According to CHGNet 0.3.0 (machine-learned potential), HfSi₄CGe₄ [R3m] (remark: doubtful: it relaxed to a cell whose proportions differ from the given one's by over 8%) has an average volume per atom of 19 Å^3/atom.
At the rVV10 level, PbSrZrSnO₆ [F4̄3m] shows a formation energy per atom of -2.5 eV/atom.
At the GGA-PBEsol level, SnSiO4 [Pmn21] (remark: without LO-TO splitting) shows a highest Γ-point phonon frequency of 863 cm^-1.
According to GGA-PBEsol, WMo [C2/m] (+0.5% uniaxial strain along [010]) has a d_max from W to its first coordination shell of 2.733 Å and a ⟨ε⊥⟩ of -0.148 %.
At the GGA-PBEsol level, LaBiAl₂O₆ [R32] shows an effective mass of electrons of 0.32 m0.
At the GFN1-xTB (tight binding) level, ordered Ga₀.₅Al₀.₅P [R3m] ((0001) biaxial strain, ε = -2.4%) shows a total energy per atom referenced to zero strain of 12.66 meV/atom and an average in-plane stress (σxx + σyy)/2 (tensile > 0) of -4.040 GPa.
According to GGA-PBE, a sheet of CrBi2S2Te2 has a magnetization M of 0.6 μB per atom.
According to PET-OMat-S (machine-learned potential), dipalladium silicide [P6₃/mmc] has a frequency of the lowest Γ-point optical mode (negative values denote imaginary frequencies) of -138.7 cm^-1.